Ti<sub>4</sub>CrN<sub>5</sub> [R-3m], neutral vacancy on the Cr sublattice (V<sub>Cr</sub>), 40-site supercell; HSEsol; net magnetic moment of the simulation cell (spin only) 7.204 μ_B; highest spin magnetic moment among all atomic sites 2.351 μ_B
K<sub>2</sub>UO<sub>4</sub> (potassium uranate) [I4/mmm], (001) surface plane, thickness t = 19.8 Å; DFT-HSE06; calculated electronic band gap 3.9 eV
Ti3Nb3GeSi2, (10-10) film, about 12 Å thick (on the ordered crystal's own axes), with Sn for the outermost Si; DFT-r2SCAN; work function φ 4.4 eV
Cu3Au-type CrPt<sub>3</sub>, Zr dopant on a Pt site (Zr<sub>Pt</sub>), site fraction 1/24; DFT-HSE06 (remark: doubtful); net magnetic moment of the simulation cell (spin only) 29.58 μ_B
cubic RbK2P [Fm-3m], (110) slab, 16.8 Å film; DFT-HSE06; calculated electronic band gap 0.8 eV
Ti<sub>3</sub>ZnAl<sub>2</sub> [P4/mmm]; vdW-DF-cx (remark: doubtful: it includes the strain energy of another functional's geometry); enthalpy of formation -0.4 eV atom⁻¹
Ti<sub>2</sub>Nb<sub>5</sub>Mo (100) [I4/mmm], thickness t = 4.6 Å; r2SCAN+D3(BJ)-ATM; work function φ 4.4 eV
Ga<sub>3</sub>Al<sub>4</sub>BN<sub>8</sub> [Cm], neutral Ga-on-Al antisite defect (Ga<sub>Al</sub>) (site 2 of 3), 32-site supercell; TASK; calculated width of the largest electronic gap close to E<sub>F</sub> 4.028 eV; calculated gap between the highest occupied and lowest unoccupied levels 4.028 eV
Cd<sub>2</sub>SnBr<sub>6</sub> [C2/m], freestanding sheet, 1 ML; r2SCAN+D3(BJ); CBM depth below vacuum 3.4 eV
Hf<sub>2</sub>TaSe<sub>6</sub> [R-3], freestanding sheet, 1 ML; rVV10; cleavage energy E<sub>cl</sub> 0.4 J/m²
GeS<sub>2</sub> (germanium(IV) sulfide) [Pc], Mo dopant on a Ge site (Mo<sub>Ge</sub>) (site 5 of 6), site fraction 1/12; DD-r2SCANH (remark: doubtful); calculated width of the largest electronic gap close to E<sub>F</sub> 2.187 eV [observed: undoped GeS2 (amorphous, glass): optical gap 3.2 eV (approximate)]
Ti<sub>2</sub>C (dititanium carbide) [P-3m1], (10-10) surface plane, thickness t = 10.5 Å; DFT-HSE06; electronic density of states near the Fermi level (within about 0.2 eV) 0.726 states/eV per atom
NiV2O6 [Amm2], W substituting for V (7-fold site), 1 in 8; DFT-PBEsol; net magnetic moment of the simulation cell (spin only) 7 μ_B; highest spin magnetic moment among all atomic sites 1.455 μ_B
Ba<sub>2</sub>CaLa<sub>3</sub>Ge<sub>3</sub>Sn<sub>3</sub> [C2]; r2SCAN+D3(BJ); calculated electronic band gap 0.0 eV
TaPt8 [I4/mmm]; EAM (force field); Hill shear modulus 45.72 GPa; E<sub>Hill</sub> 129.2 GPa; single-crystal elastic constant C11 327.5 GPa; single-crystal elastic constant C12 189.9 GPa; single-crystal elastic constant C13 228.8 GPa; single-crystal elastic constant C33 274.2 GPa
Ba<sub>2</sub>InPbP (010) [P2<sub>1</sub>/m], thickness t = 9.5 Å; DFT-PBEsol; CBM depth below vacuum 3.2 eV
Ti<sub>6</sub>MoCo<sub>5</sub> [Cmmm]; DFT-r2SCAN; a-axis lattice constant 4.209 Å; b-axis lattice constant 12.62 Å; lattice parameter c 6.003 Å; mass per unit volume 7.058 g cm⁻³; average nearest-neighbor distance ⟨d<sub>NN</sub>⟩ 2.551 Å; shortest nearest-neighbor distance 2.533 Å
Cu<sub>3</sub>AlTe<sub>4</sub> [P-43m], Co dopant on an Al site (Co<sub>Al</sub>), site fraction 1/4; DFT (LDA) (remark: doubtful: it includes the strain energy of another functional's geometry); substitutional energy 1.4 eV
L12 Fe<sub>3</sub>Ge, Na dopant on a Fe site (Na<sub>Fe</sub>), site fraction 1/24; PBEsol+DMFT; largest long-lived d-shell local moment in the paramagnetic state 1.937 μ_B; largest unscreened (instantaneous) d-shell local moment 2.400 μ_B
Sr<sub>3</sub>V<sub>2</sub>O<sub>8</sub> (strontium orthovanadate) [R-3m], Ti dopant on a vanadium site (Ti<sub>V</sub>), site fraction 1/4; DFT-r2SCAN; substitutional energy 1.8 eV
Sc3Ru2Au [P4/mmm], (101) surface, 12.3 Å film; DFT-HSE06; calculated electronic band gap 0.0 eV
Mg<sub>3</sub>WO<sub>6</sub> [P2<sub>1</sub>/c]; MS1 (remark: doubtful: it includes the strain energy of another functional's geometry); enthalpy of formation -2.6 eV atom⁻¹
C15 TiCo2 [Fd-3m], Ta substituting for Co, 1 in 16; DFT-r2SCAN; a-axis lattice constant 6.658 Å; ⟨d⟩ from the doped site to its 6 NNs 2.390 Å; relative change in volume per atom 3.657 %
TlCl (thallium(I) chloride) [Fm-3m], (001) surface plane, thickness t = 15.8 Å; DFT-HSE06; γ<sub>surf</sub> 0.1 J/m²